With HISS, we obtain for S_O near the interface of monolayer MoS2 capped with amorphous HfO2 (a-HfO2 side, 1.4 Å from interface 2, site with 3 Hf nearest neighbors) (remark: one site in one model; a metastable level in HSE06; includes a wider rearrangement of the stack; not converged with the cell's size; an unsure charge correction; the same calculation in HSE06 missed its lab check) a thermodynamic charge transition level ε(+6/+5) relative to the valence band maximum of monolayer MoS2 of 0.45 eV.
Calculations on gaseous GeCl2(OMe2) (name: dichloro(dimethyl ether)germanium) with binary-encounter-Bethe (BEB) theory on G0W0 levels//ωB97X-D3(BJ) (remark: not checked against measurements) yield a 10 eV total electron ionisation (EI) cross-section of 0.0979 Å², a 12 eV total electron ionisation (EI) cross-section of 0.840 Å², a 15 eV total electron ionisation (EI) cross-section of 3.19 Å², a 20 eV total electron ionisation (EI) cross-section of 7.39 Å², a 30 eV total electron ionisation (EI) cross-section of 13.3 Å² and a 50 eV total electron ionisation (EI) cross-section of 17.8 Å².
With ωB97M-V/C-PCM//B3LYP-D4, we obtain for HF2⁻-mediated Si–Ge bond scission in the SiGe model cluster SiF3-Ge(SiH3)3 in water (explicit solvation by 3 further H2O, 1 mol dm⁻³ etchant, by an associative mechanism) (remark: this method missed its lab check; the vibrations don't confirm a saddle) a relative Gibbs energy of TS1 (Si-F formation, 25 °C, separated reactants taken as zero) of 27.6 kJ mol⁻¹.
With harmonic transition-state theory on rev-vdW-DF2, we obtain for the reaction Ir(MeCp)(chd)* + O* → Ir(cyclo[C(CH2)CHCHCHCH])(chd)* + OH* on Ir(100) (chd: 1,3-cyclohexadiene) (remark: this method missed its lab check on barriers; an adsorbate's ring lies on the surface, and has nearly left its metal) a log₁₀(k1/s⁻¹), forward step, per site with θ = 1 for each adsorbed reactant, T = 200 °C of 4.1, a log₁₀(k1/s⁻¹), forward step, per site with θ = 1 for each adsorbed reactant, T = 300 °C of 5.6, a log₁₀(k1/s⁻¹), forward step, per site with θ = 1 for each adsorbed reactant, T = 400 °C of 6.7 and a log10 of the reverse rate constant in s⁻¹ at 300 °C, per site at unit coverages of -7.1.
Calculations on a Zn atom (bonded to 4 O at 1.93 to 1.98 Å) in amorphous Ga-Zn oxide (Ga:Zn = 1:2) (defect-free, quenched sample 3) with LAK on r2SCAN geometries (remark: such values missed their lab check; a learned potential made the glass) yield a ⁶⁷Zn quadrupolar coupling constant C_Q of -15.9 MHz.
Calculations on (V_O + N) near the interface of amorphous SiO2 with overlying monoclinic HfO2(001) (5.9 Å inside the m-HfO2 layer, measured from interface 1) with HSE (remark: one site in one model; this method missed its lab check) yield an isotropic N-14 hyperfine coupling constant of the atom with the largest spin density, charge state 0 of 16.5 MHz.
With r²SCAN, we obtain for B on C's site next to Mg on Si's site in 4H-SiC in P63mc (4H polytype, charge -1, on the C site with 4 Si at 1.89 Å and the Si site with 4 C at 1.89 to 1.90 Å) a QTAIM charge of a single Si atom 2.3 Å away from the defect centre of 2.58 e, a 2-atom average of the Si net atomic charge (Bader) at 2.4 Å from the defect center of 2.60 e, a 3-atom average of the C net atomic charge (Bader) at 2.6 Å from the defect center of -2.72 e, a 2-atom average of the Si net atomic charge (Bader) at 3.3 Å from the defect center of 2.74 e, a 3-atom average of the C net atomic charge (Bader) at 3.8 Å from the defect center of -2.67 e and a 2-atom average of the Si net atomic charge (Bader) at 3.8 Å from the defect center of 2.75 e.
With r2SCAN+rVV10, we obtain for a neutral P atom on C's site in H-covered diamond(111) (0.88 nm² supercell) (remark: a carrier lies partly on the slab's underside; a state is metallic, and so sensitive to the k-mesh) a change in the cell's outward dipole (with P in the second atomic layer, from the slab with P in the eighth atomic layer) of -0.41 e Å, a change in the cell's outward dipole (with P in the third atomic layer, from the slab with P in the eighth atomic layer) of -0.21 e Å and a change in the cell's outward dipole (with P in the fourth atomic layer, from the slab with P in the eighth atomic layer) of -0.18 e Å.
Calculations on GeTe in R3m (polar rhombohedral structure, uniaxial tension along [2-1-10], other stresses relaxed) with r²SCAN (remark: past the first instability in r2SCAN) yield a transverse strain ε⊥ orthogonal to [01-10] and the load under an applied tensile strain of 20% of 0.4 %, a transverse strain ε⊥ orthogonal to [01-10] and the load under an applied tensile strain of 22.5% of 1.6 %, a transverse strain ε⊥ orthogonal to [01-10] and the load under an applied tensile strain of 25% of 2.8 % and a transverse strain ε⊥ orthogonal to [01-10] and the load under an applied tensile strain of 27.5% of 3.5 %.
With r2SCAN on HSE06 geometries, we obtain for a Hf(Al)-Mg(Al) pair in wurtzite AlN in P63mc (charge +1, spin 1/2, about Cs symmetry, nucleus: Al with 4 N at 1.89 to 1.90 Å, 2.85 Å from the atom with the most spin) (remark: the isotropic part lacks core polarization) an isotropic hyperfine parameter a for ²⁷Al of 6.90 MHz and a ²⁷Al anisotropic hyperfine constant b (A∥ = a + 2b) of 0.40 MHz.
With G0W0@ωB97X-D3(BJ)//ωB97X-D3(BJ), we obtain for gaseous SbCl3(OH2) (name: aquatrichloroantimony) (remark: not checked against measurements) an EB of occupied level 2 (numbered from the HOMO, degenerate levels grouped) of 11.4 eV, an EB of occupied level 3 (numbered from the HOMO, degenerate levels grouped) of 11.7 eV, an EB of occupied level 4 (numbered from the HOMO, degenerate levels grouped) of 12.2 eV, an EB of occupied level 5 (numbered from the HOMO, degenerate levels grouped) of 12.3 eV, an EB of occupied level 6 (numbered from the HOMO, degenerate levels grouped) of 12.7 eV and an EB of occupied level 7 (numbered from the HOMO, degenerate levels grouped) of 13.3 eV.
Calculations on non-polar orthorhombic (Pbcn) Hf0.5Zr0.5O2 with La on 6.25% of the cation sites and H on 3.12% of the anion sites (stress-free, one quasi-random Hf15Zr15La2O62H2 cell) with r²SCAN (remark: not checked against measurements) yield an energy relative to the polar o-phase (Pca2_1) of 51.8 meV per formula unit.
Calculations on an O atom (bonded to 3 In and 1 Zn; 2.62 Å from the defect) at an O vacancy with one H 2.0 Å away (charge -1; as H on metal; the missing O was bonded to 3 In and 1 Zn; the metals nearest to the vacant site are Zn at 1.5 Å, In at 2.0 Å, In at 2.3 Å, In at 2.8 Å and In at 3.0 Å) in a-InZnO (In:Zn = 1:1) with LAK on r2SCAN geometries (remark: such values missed their lab check; a learned potential made the glass; it may ionize in a larger cell; metals trap two of the electrons, and in HSE06 such forms are almost never as stable as charge +1) yield a ¹⁷O quadrupole coupling constant (C_Q) of -2.15 MHz.
Calculations on gaseous Ti(N(CH3)2)2(HCOO)Cl with ωB97X-D3(BJ) yield a molecular dipole moment of 3.70 D.
With CCSD(T) with measured sublimation enthalpies, we obtain for the reaction Cu(hfac)(vtms)(g) + Al(CH3)3(g) → Cu(s) + Al(hfac)(CH3)2(g) + vtms(g) + CH3(g) (hfac: hexafluoroacetylacetonate, vtms: vinyltrimethylsilane, SiC5H12) a reaction enthalpy at 298 K of 0.03 eV.
With r2SCAN+rVV10, we obtain for perovskite CaTiO3 with 6 Ba for Ca and 6 Zr for Ti in 8 formula units (one quasi-random cell, stress-free, space group P1) (remark: not checked against measurements) an average Ti bond length of 1.939 angstrom, a length of the shortest bond to any titanium atom of 1.804 angstrom, an effective coordination number of Ti of 4.9, a maximum displacement d_max of Ti from its ideal site of 0.22 angstrom and a maximum displacement d_max of O from its ideal site of 0.50 angstrom.
With ωB97M-V/SMD//B3LYP-D4, we obtain for the intermediate in the aqueous cleavage of the Si-N bond of Si(SiH3)3-NHSiH3 (a cluster model of silicon-rich nitride) by water (3 further explicit waters, in pure water, associative path; at this point: adduct) a WBI of the Si–N bond to the leaving group of 0.69, an intrinsic atomic orbital (IAO) charge on the Si center of 0.68 e, an intrinsic atomic orbital (IAO) charge of the departing nitrogen of -1.10 e and a WBI of the newly formed Si–O bond of 0.43.
With RPBE, we obtain for Cu2Lu in Imma (remark: not checked against measurements) a Sharvin conductance per unit area through the (111) plane of 0.687 ×10¹⁵ S/m² and an average Sharvin conductance per unit area over all plane orientations of 0.614 ×10¹⁵ S/m².
Calculations on the Pd(B) defect in c-BN with r²SCAN (remark: this charge state isn't settled) yield a nearest-neighbour Pd–N distance, charge state +1 of 1.85 angstrom and a distance of the Pd atom from the lattice site, charge +1 of 0.00 angstrom.
Calculations on a surface Hf atom (bonded to 6 O, and to O of the adsorbate; 1.8 Å below the adsorbate-free surface's top heavy atom) beside the adsorbed product of the step O-Ta(NtBu)(NEt2)2* + H2O → O-Ta(NtBu)(NEt2)(OH)* + HNEt2 (earlier: Ta(NtBu)(NEt2)3 binds at O-H and loses NEt2 as HNEt2) on hydroxylated monoclinic HfO2 (-111) facet with 2.3 terminal OH and 2.3 μ-OH groups per nm² (surface concentration Γ = 0.76 nm⁻²) with r2SCAN ΔSCF on r2SCAN+rVV10 geometries (remark: its lab check passed, but had no case like this; its calibration, in a metal, may not carry over; the product may have lower forms; less sure for a transition metal in a compound) yield a Hf 4f7/2 binding energy (referenced to the vacuum level of the adsorbate-free surface, calibrated to one measured line) of 21.42 eV.
Calculations on the band of the symmetric C-H stretch of CH3 bonded to C (2 modes per cell) at the reacting site after the step O-H* + Ru(EtCp)(dmpd) → O-Ru(dmpd)* + EtCpH (dmpd = 2,4-dimethylpentadienyl) on α-cristobalite SiO2(101) with 4.9 single silanols per nm² (1.6 nm² cell) with r2SCAN+rVV10 (remark: such values missed their lab check in r2SCAN+rVV10; the product may have lower forms) yield a lower end of the band's harmonic frequency range of 3006 cm^-1 and a ν̃_harm of the band's highest-wavenumber component of 3012 cm^-1.
With HSE, we obtain for interstitial H near the interface of Al2O3 on Ge(001) (0.5 Å into the amorphous Al2O3 from interface 2, the lower (001) face of Ge against Al2O3, bonded to 1 O at charge +1, bonded to 1 O at charge -1) (remark: one site in one model; this method missed its lab check) an isotropic Ge-73 hyperfine coupling constant of the atom with the largest spin density, charge state 0 of -152.1 MHz.
With LAK ΔSCF on r2SCAN geometries, we obtain for the metal atom (of those within 4 Å) whose 1s level changes most at an O vacancy (charge +2) in a-InGaZnO4 at a low density of 5.24 g/cm³ (remark: not checked against measurements; a learned potential made the glass; some sites aren't minima in HSE06; most sites include a lasting rearrangement of the glass) a 1σ width of the Zn 2p core-level shift (CLS) distribution for the 21 sites where that species is Zn of 0.52 eV.
Calculations on the gas-phase abstraction Cu(P(CH3)3)(acac) + O → Cu(CH3C(O)CHC(CH2)O)(P(CH3)3) + OH (acac: acetylacetonate) with r2SCAN-D4//ωB97X-D3(BJ) (remark: the same calculation in ωB97M-V missed its lab check on activation energies; the saddle lies below the separated products) yield an enthalpy of activation at 298 K (triplet pathway, from separated reactants) of -106.7 kJ mol⁻¹.